{"formula": "monoclinic LiV2O2(BO3)", "sg": "P2_1/c", "xc": "r2SCAN+U", "magnetic moment [Bohr magnetons per atom]": 0.00}
{"formula": "triclinic NiNb3(PO4)6", "sg": "P1", "xc": "r2SCAN+U", "magnetic moment [Bohr magnetons per atom]": 0.03}
{"formula": "LaSi", "sg": "Cmcm", "xc": "r2SCAN meta-GGA", "magnetic moment [Bohr magnetons per atom]": 0.00}
{"formula": "orthorhombic Ni13Zn3", "sg": "Amm2", "xc": "r2SCAN meta-GGA", "magnetic moment [Bohr magnetons per atom]": 0.45}
{"formula": "monoclinic Tl2NiCo3F12", "sg": "C2/m", "xc": "r2SCAN+U", "magnetic moment [Bohr magnetons per atom]": 0.17}
{"formula": "monoclinic Ni5O4(AsO4)2", "sg": "C2", "xc": "r2SCAN+U", "magnetic moment [Bohr magnetons per atom]": 0.11}
{"formula": "CaPaBr6", "sg": "C2/m", "xc": "r2SCAN+rVV10", "magnetic moment [Bohr magnetons per atom]": 0.12}
{"formula": "YFe2BC", "sg": "Cmcm", "xc": "r2SCAN meta-GGA", "magnetic moment [Bohr magnetons per atom]": 0.00}